DFT-PBEsol predicts that Gd2CoIr5Pt4 [Immm] has a mean Co–neighbor distance (8 nearest neighbors) of 2.563 angstrom.

DFT-PBEsol predicts that Fe8Co3Ni [C2/m] has a mean Co–neighbor distance (8 nearest neighbors) of 2.427 angstrom and a mean Ni–neighbor distance (8 nearest neighbors) of 2.437 angstrom.